PBEsol predicts that tetragonal Ti3In2Al (P4/mmm) (on the lattice of Sc3In2Al) has an electrical resistivity at 300 K of 48.1 micro-ohm cm.

r2SCAN+D3(BJ)-ATM predicts that Sr2LuPO6 (Fm-3m) has a calculated band gap of 5.61 eV.